First-principles data

formula; space group; method; remark; shear sound speed (polycrystalline) [km s⁻¹]; Debye temperature Θ_D from the average sound velocity [K]
La2CuAuZn4Sn2; Amm2; PBEsol; -; 1.997; 242.6
Sc2InAl2GaN6; Pm; PBEsol; -; 4.880; 744.1
rhombohedral ZrNbAlGa3; R3m; PET-MAD-S 1.6 (machine-learned potential); -; 3.329; 435.4
orthorhombic SrO3; Aea2; WC; -; 2.064; 286.2
Cs3Rb3Cl2Br4; C2; PBEsol; -; 1.369; 131.5
CuAgBi2O4; C2/m; SevenNet-l3i5 (machine-learned potential); -; 1.625; 206.6
monoclinic Ga3Al3As4Sb2; Cm; PBEsol; -; 2.736; 310.9
La8Se3S9; Pm; MACE-MPA-0+D3(BJ) (machine-learned potential); -; 2.525; 287.1
tetragonal AlGaTe5; I-4; PET-OMAD-S (machine-learned potential); -; 1.910; 200.3
Ir5Co; P4/mmm; PBEsol; -; 3.287; 456.1
tetragonal Ti2Pt2SiGe; P-4m2; PBEsol; -; 2.683; 348.6
Mg5CdIr4Ag2; I4/mmm; SevenNet-0 (machine-learned potential); -; 1.290; 170.9
orthorhombic Mg4MnSe2Te3; Imm2; PBEsol; not the ground state; 1.778; 192.7
monoclinic CdHgZn3S3Te2; Cm; PET-OMat-S (machine-learned potential); -; 1.965; 220.9
orthorhombic NbZr3Ga2; Fmm2; PBEsol; -; 3.152; 392.1
tetragonal IrNi4; I4/m; PBEsol; -; 2.967; 442.3